Calculations on K substituting for Sr (K_Sr) in monoclinic LiSrBO3 (P2_1/c, monoclinic) (1-in-4 replacement) with mTASK yield a net spin magnetic moment per cell of 1 Bohr magnetons and a largest on-site spin moment of 0.174 Bohr magnetons. Calculations on W substituting for Hf (W_Hf) in rhombohedral HfZrTi2N4 (hafnium zirconium titanium nitride) (R-3m, rhombohedral) (1-in-4 replacement) with HSE (remark: doubtful: it includes the strain energy of another functional's geometry) yield a ΔE_sub of 3.6 eV. With r²SCAN, we obtain for the (0 0 1) face of orthorhombic Pd8AgZn2 intermetallic (Immm, orthorhombic) (11.9 Å thick layer) a mean nearest-neighbor separation of 2.606 Å, a film thickness (nucleus to nucleus) of 10.42 Å and a smallest interatomic separation of 2.519 Å. Calculations on a neutral interstitial Ar atom (Ar_i) in orthorhombic Zr3WN6 (zirconium tungsten nitride) (Cmc2_1, orthorhombic) (supercell size: 40 atoms, reference: pure elements) with r²SCAN (remark: doubtful: it includes the strain energy of another functional's geometry) yield an E_form of 8.2 eV. Calculations on the (0 0 1) face of orthorhombic YMoO3 (yttrium molybdenum oxide) (Pnma, orthorhombic) (10.4 Å thick layer) with r²SCAN (remark: not the ground state) yield an E_surf of 1.6 J/m2. Calculations on a neutral F interstitial in RbNiBr3 (P63/mmc) (30-atom cell) with r²SCAN (remark: not the ground state) yield a maximum host-atom displacement of 0.228 Å. With r²SCAN, we obtain for tetragonal LaPt2SnP (lanthanum platinum tin phosphide) (P4/nmm, tetragonal) a cell length a of 4.512 Å, a lattice constant c of 10.06 Å, a density of 11.01 g/cc, a mean nearest-neighbor separation of 2.689 Å and a smallest interatomic separation of 2.435 Å. With BLYP, we obtain for the (1 1 0) face of orthorhombic Ti3IrO (titanium iridium oxide) (Cmcm, orthorhombic) (11.4 Å thick layer) (remark: doubtful: the cells may differ in a second way, such as a distortion that only some of them made, so their differences needn't come from the stated change) a work function φ of 2.5 eV. With HSE, we obtain for a neutral S-site vacancy (V_S) in orthorhombic PdGeS (Pca2_1, orthorhombic) (simulation box of 24 atoms) a computed ε(lowest unoccupied) − ε(highest occupied) of 0.165 eV. With HSE, we obtain for the (0 0 1) face of tetragonal ScNbGe (scandium niobium germanide) (I4/mmm, tetragonal) (22.2 Å thick layer) (remark: doubtful: it includes the strain energy of another functional's geometry) an E_surf of 1.0 J/m2. Calculations on a neutral native Tc interstitial (Tc_i) in trigonal CoTcCl6 (cobalt technetium chloride) (P-31m, trigonal) (supercell size: 24 atoms, reference: pure elements) with HSE (remark: doubtful: it includes the strain energy of another functional's geometry) yield an E_form of 1.7 eV. With GGA-PBEsol, we obtain for orthorhombic Nb2V3Ru3 intermetallic (Cmmm, orthorhombic) a computed bandgap of 0.0 eV.